Computed values

PET-MAD, on structures that it relaxed and DFT didn't predicts that a (0001)-oriented surface of Ca1 Ge2 Ni2 Y1 (P-3m1, No. 164) (remark: on the Ca side of (0001), with the saddle 0.05 eV below the gas) has a barrier to splitting gaseous NH3 by a learned potential, which relaxed the structures of 0.00 eV.
PET-MAD, on structures that it relaxed and DFT didn't predicts that a (10-10)-oriented surface of Ge5 Yb3 (P-62m, No. 189) (remark: on the Ge side of (10−10), next to Ge and Yb) has a barrier to splitting gaseous NH3 by a learned potential, which relaxed the structures of 0.82 eV, a barrier to splitting adsorbed NH3 by a learned potential, which relaxed the structures of 1.65 eV, a transition-state energy for splitting NH3 by a learned potential, which relaxed the structures of 0.817 eV and an energy of NH3's fragments side by side by a learned potential, which relaxed the structures of -0.09 eV.
PET-MAD, on structures that it relaxed and DFT didn't predicts that a (100)-oriented surface of O1 Sc3 Zr1 (Cm, No. 8) (remark: on the Sc3Zr side of (100), with the saddle 0.47 eV below the gas) has a barrier to splitting gaseous NH3 by a learned potential, which relaxed the structures of 0.00 eV.
PET-MAD, on structures that it relaxed and DFT didn't gives a (010)-oriented surface of Fe1 Mn1 Si2 (P2₁, No. 4) (remark: on the MnSi side of (010), with the saddle 0.07 eV below the gas) a barrier to splitting gaseous NH3 by a learned potential, which relaxed the structures of 0.00 eV.